Simulation summary

When the reaction HfCl4 → HfCl3* + Cl* at a full inhibitor layer of (dimethylamino)trimethylsilane (bound by SiMe3(NMe2) → SiC3H9* + C2H6N*; 1.2 per nm²) on (2×1)-O/W(110) with 1/2 ML of O at 3-fold sites (1.70 nm² cell, gas at 10 Pa) is calculated with transition-state theory on rev-vdW-DF2//r2SCAN+rVV10 (remark: not checked against measurements; a higher saddle may lie on the way; no saddle was found; the product can fall back, so it assumes a further step that takes 1 s; the products lie above the transition state; with estimated vibrations), the log10 of the net rate per site in s⁻¹, ignoring competing reactions (150 °C) is -2.8, the log10 of the net rate per site in s⁻¹, ignoring competing reactions (250 °C) is -3.1 and the log10 of the net rate per site in s⁻¹, ignoring competing reactions (350 °C) is -4.7.

We ran transition-state theory on optB88-vdW//r2SCAN+rVV10 on the reaction O-H* + MoO2Cl2 → O-MoO2Cl* + HCl at a full inhibitor layer of bis(dimethylamino)dimethylsilane (bound by SiMe2(NMe2)2 + H* → SiC4H12N* + C2H7N; 2.0 per nm²) on a-MoO3 with 4.1 OH/nm² (Mo native oxide model) (1.46 nm² cell, gas at 10 Pa) (remark: not checked against measurements; from a constrained structure, not a true saddle; one patch of a glass that a learned potential made; with estimated vibrations) and found that its log10 of the net rate per site in s⁻¹, ignoring competing reactions (250 °C) is -0.3, its log10 of the net rate per site in s⁻¹, ignoring competing reactions (400 °C) is -0.5 and its log10 of the net rate per site in s⁻¹, ignoring competing reactions (550 °C) is -0.5.

We ran transition-state theory on HSE06-D3(BJ)//r2SCAN+rVV10 on the reaction O-H* + Cu(dmap)2 → O-Cu(dmap)* + Hdmap (Cu(dmap)2 = bis(1-dimethylamino-2-propoxo)copper) on SiOCH model surface of methylated a-SiO2 (2.8 Si-CH3/nm², 1.4 OH/nm²) (1.45 nm² cell, gas at 10 Pa) (remark: r2SCAN+rVV10 missed its lab check on sticking probabilities; one patch of a glass that a learned potential made; the slab may have a lower form) and found that its log10 of the net rate per site in s⁻¹, ignoring competing reactions (150 °C) is 3.7, its log10 of the net rate per site in s⁻¹, ignoring competing reactions (250 °C) is 4.1, its log10 of the net rate per site in s⁻¹, ignoring competing reactions (350 °C) is 4.1 and its log10 of the net rate per site in s⁻¹, ignoring competing reactions (450 °C) is 3.8.

We ran transition-state theory on optB88-vdW//r2SCAN+rVV10 on the reaction [C4H9S]* + InMe3 → Me* + [C4H9S]InMe2 (InMe3 = trimethylindium) at a full inhibitor layer of butanethiol (bound by BuSH + OH* → C4H9S* + H2O; 3.3 per nm²) on amorphous HfO2 with 6.7 OH per nm² (1.19 nm² cell, gas at 10 Pa) (remark: not checked against measurements; from a constrained structure, not a true saddle; one patch of a glass that a learned potential made; the products lie above the transition state; the separated products may be too high; with estimated vibrations) and found that its log10 of the net rate per site in s⁻¹, ignoring competing reactions (150 °C) is -3.4, its log10 of the net rate per site in s⁻¹, ignoring competing reactions (250 °C) is -1.8 and its log10 of the net rate per site in s⁻¹, ignoring competing reactions (350 °C) is -1.3.

We ran transition-state theory on r2SCAN+rVV10 on the reaction HfCl4 → HfCl3* + Cl* at a full inhibitor layer of isopropanol (bound by iPrOH → C3H7O* + ½ H2; 3.4 per nm²) on pristine Cu(111) (1.48 nm² cell, gas at 10 Pa) (remark: not checked against measurements; from a constrained structure, not a true saddle; includes a rearrangement of the surface; the inhibitors move aside, over an unknown barrier; the top may be a constrained point on the way into the layer; with estimated vibrations) and found that its log10 of the net rate per site in s⁻¹, ignoring competing reactions (150 °C) is 2.2, its log10 of the net rate per site in s⁻¹, ignoring competing reactions (250 °C) is 1.9 and its log10 of the net rate per site in s⁻¹, ignoring competing reactions (350 °C) is 1.7.

When the reaction O-H* + Hf(MeCp)2Me(OMe) → O-Hf(MeCp)2Me* + MeOH (Hf(MeCp)2Me(OMe) = methoxo(methyl)bis(methylcyclopentadienyl)hafnium) on TiN(111) with a full monolayer of O at the next-layer N lattice sites and 1/3 ML H bonded to O (1.62 nm² cell, gas at 10 Pa) is calculated with transition-state theory on r2SCAN+rVV10 (remark: this method missed its lab check on sticking probabilities; the saddle may be that of another motion; with estimated vibrations), the log10 of the net rate per site in s⁻¹, ignoring competing reactions (150 °C) is -11.9, the log10 of the net rate per site in s⁻¹, ignoring competing reactions (250 °C) is -10.3, the log10 of the net rate per site in s⁻¹, ignoring competing reactions (350 °C) is -9.3 and the log10 of the net rate per site in s⁻¹, ignoring competing reactions (450 °C) is -8.5.

We ran transition-state theory on r2SCAN+rVV10 on the reaction HfCl4 → HfCl3* + Cl* at a full inhibitor layer of (dimethylamino)trimethylsilane (bound by SiMe3(NMe2) → SiC5H14N* + ½ H2; 2.2 per nm²) on pristine Ru(10-10) (0.92 nm² cell, gas at 10 Pa) (remark: not checked against measurements; from a constrained structure, not a true saddle; r2SCAN+rVV10's magnetism here may be an artefact; the rate leaves out the wait in a deeper state, so may be far too fast; the top may be a constrained point on the way into the layer; with estimated vibrations) and found that its log10 of the net rate per site in s⁻¹, ignoring competing reactions (150 °C) is 4.0, its log10 of the net rate per site in s⁻¹, ignoring competing reactions (250 °C) is 3.5 and its log10 of the net rate per site in s⁻¹, ignoring competing reactions (350 °C) is 2.9.

When the reaction O-H* + SiHCl3 → O-SiHCl2* + HCl on amorphous Al2O3 with 7.2 OH per nm² (1.11 nm² cell, gas at 10 Pa) is calculated with transition-state theory on HSE06-D3(BJ)//r2SCAN+rVV10 (remark: r2SCAN+rVV10 missed its lab check on sticking probabilities; a lower path may exist; an adduct forms first, over the path's highest saddle; includes a surface proton's move; one patch of a glass that a learned potential made; other bonds change too; the slab has a lower form), the log10 of the net rate per site in s⁻¹, ignoring competing reactions (150 °C) is 4.1, the log10 of the net rate per site in s⁻¹, ignoring competing reactions (250 °C) is 3.5, the log10 of the net rate per site in s⁻¹, ignoring competing reactions (350 °C) is 3.0 and the log10 of the net rate per site in s⁻¹, ignoring competing reactions (450 °C) is 2.6.

We ran transition-state theory on ωB97M-V//r2SCAN+rVV10 on the reaction MoH(C5H5)2* + H2 → MoH2(C5H5)2* + H* (with that H on an atom that held the fragment, and then MoC10H12 leaves to the gas) on a-Ta2O5 at 4.7 OH nm⁻² with surface-bound O-MoH(C5H5)2* from the Cp2MoH2 + O-H* step with H2 elimination (1.27 nm² cell, gas at 10 Pa) (remark: not checked against measurements; a lower path may exist; an upper limit; one patch of a glass that a learned potential made; the precursor's own reaction is doubtful; the slab has a lower form) and found that its log10 of the net rate per site in s⁻¹, ignoring competing reactions (150 °C) is -9.1, its log10 of the net rate per site in s⁻¹, ignoring competing reactions (250 °C) is -6.7, its log10 of the net rate per site in s⁻¹, ignoring competing reactions (350 °C) is -5.0 and its log10 of the net rate per site in s⁻¹, ignoring competing reactions (450 °C) is -3.8.